{"compound": "orthorhombic Ba2YMn3O7", "space_group": "#47", "method": "DFT-PBEsol", "formation energy per atom [eV atom⁻¹]": -2.36}
{"compound": "ZrNb2O7", "space_group": "Pa-3", "method": "hybrid DFT (HSE06)", "formation energy per atom [eV atom⁻¹]": -2.97}
{"compound": "monoclinic Sb2Te3", "space_group": "#12", "lab value": "Sb2Te3 (rhombohedral, R-3m): formation enthalpy -56.5 kJ/mol (298 K)", "method": "optB86b-vdW", "formation energy per atom [eV atom⁻¹]": -0.07}
{"compound": "tetragonal Zn2PbGeAs4", "space_group": "#82", "method": "DFT (r2SCAN)", "formation energy per atom [eV atom⁻¹]": -0.17}